Task: estimate the LAK on r2SCAN geometries result for an In atom (bonded to 4 O; to 5 O without the defect; 3.77 Å from the defect) at an O vacancy with one H 3.2 Å away (charge -1; as H on metal; the missing O was bonded to 2 In, 1 Ga and 1 Zn; the metals nearest to the vacant site are Ga at 1.5 Å, In at 1.9 Å, In at 2.1 Å, Ga at 3.7 Å and In at 3.8 Å) in amorphous In-Ga-Zn-O (In:Ga:Zn = 4:1:1) (remark: such values missed their lab check, which had only other elements; a learned potential made the glass; it may ionize in a larger cell; metals trap two of the electrons, and in HSE06 such forms are almost never as stable as charge +1; includes a lasting rearrangement of the glass).
Answer: quadrupole coupling C_Q of ¹¹⁵In -422 MHz

Q: What does r2SCAN give for an In atom (bonded to 6 O; 2.67 Å from the defect) at an O vacancy holding two H (charge +2; as one H on metal and a hydroxyl; the missing O was bonded to 3 In; nearest metals In at 2.0 Å, In at 2.3 Å, In at 2.7 Å, Zn at 2.8 Å and In at 3.5 Å) in a-InZnO (In:Zn = 5:1) (remark: such values missed their lab check, which had only other elements; a learned potential made the glass)?
A: The quadrupole coupling C_Q of ¹¹⁵In is -274 MHz and the field-gradient asymmetry η is 0.36.

Task: estimate the HSE06 on r2SCAN geometries result for an In atom (bonded to 6 O at 2.07 to 2.35 Å) in a-InGaO (In:Ga = 2:1) (defect-free, quenched sample 4) (remark: such values missed their lab check, which had only other elements; a learned potential made the glass).
Answer: quadrupole coupling C_Q of ¹¹⁵In 237 MHz

Q: What does LAK on r2SCAN geometries give for an In atom (bonded to 6 O; 2.80 Å from the defect) at interstitial H (charge -1; as a hydroxyl; nearest metals Zn at 2.4 Å, Zn at 2.6 Å, In at 2.7 Å, In at 2.8 Å and In at 2.8 Å) in amorphous In-Zn oxide (In:Zn = 2:1) (remark: such values missed their lab check, which had only other elements; a learned potential made the glass; it may ionize in a larger cell; metals trap two of the electrons, and in HSE06 such forms are almost never as stable as charge +1)?
A: The quadrupole coupling C_Q of ¹¹⁵In is -178 MHz.

Q: What does r2SCAN give for an In atom (bonded to 5 O at 2.05 to 2.39 Å) in amorphous In-Ga-Zn-O (In:Ga:Zn = 5:1:6) (defect-free, quenched sample 6) (remark: such values missed their lab check, which had only other elements; a learned potential made the glass)?
A: The quadrupole coupling C_Q of ¹¹⁵In is -121 MHz and the field-gradient asymmetry η is 0.57.

Task: estimate the r2SCAN result for an In atom (bonded to 6 O; 3.67 Å from the defect) at interstitial H (charge -1; as a hydroxyl; nearest metals In at 2.6 Å, In at 2.6 Å, In at 2.8 Å, In at 2.9 Å and Zn at 2.9 Å) in amorphous In-Ga-Zn-O (In:Ga:Zn = 10:1:1) (remark: such values missed their lab check, which had only other elements; a learned potential made the glass; metals trap two of the electrons, and in HSE06 such forms are almost never as stable as charge +1; includes a lasting rearrangement of the glass; the sign means little, as η is near 1).
Answer: quadrupole coupling C_Q of ¹¹⁵In -115 MHz and field-gradient asymmetry η 0.96

Q: What does LAK on r2SCAN geometries give for an In atom (with a share of the trapped electrons; neighbours O at 2.10, 2.11 and 2.13 Å; nearest metal In at 2.76 Å; 1.49 Å from the defect) at an O vacancy with one H 3.4 Å away (charge -1; as H on metal; the missing O was bonded to 3 In and 1 Ga; the metals nearest to the vacant site are In at 1.5 Å, In at 2.0 Å, Ga at 2.2 Å, In at 3.3 Å and Ga at 3.6 Å) in a-InGaO (In:Ga = 1:1) (remark: such values missed their lab check, which had only other elements; a learned potential made the glass; metals trap two of the electrons, and in HSE06 such forms are almost never as stable as charge +1)?
A: The quadrupole coupling C_Q of ¹¹⁵In is -249 MHz and the field-gradient asymmetry η is 0.72.

Task: estimate the HSE06 on r2SCAN geometries result for an In atom (bonded to 6 O at 2.07 to 2.29 Å) (the higher in coupling of 2 such) in amorphous In-Ga-Zn-O (In:Ga:Zn = 3:2:1) (defect-free, quenched sample 5) (remark: such values missed their lab check, which had only other elements; a learned potential made the glass).
Answer: quadrupole coupling C_Q of ¹¹⁵In -234 MHz

Q: What does HSE06 on r2SCAN geometries give for an In atom (neighbours O at 2.10, 2.20, 2.20, 2.20 and 2.39 Å; H at 1.89 Å; nearest metal In at 3.04 Å; 1.89 Å from the defect) at an O vacancy holding one H (charge +1; as H on metal; the missing O was bonded to 3 In and 1 Ga; nearest metals In at 2.1 Å, In at 2.1 Å, Ga at 2.4 Å, In at 2.6 Å and In at 3.6 Å) in a-InGaO (In:Ga = 3:1) (remark: such values missed their lab check, which had only other elements; a learned potential made the glass)?
A: The quadrupole coupling C_Q of ¹¹⁵In is -92 MHz and the field-gradient asymmetry η is 0.45.

Q: What does r2SCAN give for an In atom (bonded to 6 O; 2.74 Å from the defect) at interstitial H (charge +1; as a hydroxyl; nearest metals In at 2.6 Å, In at 2.7 Å, In at 3.1 Å, In at 3.3 Å and In at 3.4 Å) in amorphous form of In2O3 (remark: such values missed their lab check, which had only other elements; a learned potential made the glass; includes a lasting rearrangement of the glass)?
A: The quadrupole coupling C_Q of ¹¹⁵In is -264 MHz and the field-gradient asymmetry η is 0.84.

Task: estimate the r2SCAN result for an In atom (with a share of the trapped electrons; neighbours O at 2.22, 2.24, 2.25 and 2.31 Å; nearest metal Ga at 2.75 Å; 1.69 Å from the defect) at an O vacancy holding one H (charge -1; as H on metal; the missing O was bonded to 1 In and 2 Ga; nearest metals Ga at 1.6 Å, In at 1.7 Å, Ga at 2.1 Å, Ga at 3.2 Å and Ga at 3.8 Å) in a-InGaO (In:Ga = 1:2) (remark: such values missed their lab check, which had only other elements; a learned potential made the glass; metals trap two of the electrons, and in HSE06 such forms are almost never as stable as charge +1).
Answer: quadrupole coupling C_Q of ¹¹⁵In -196 MHz and field-gradient asymmetry η 0.88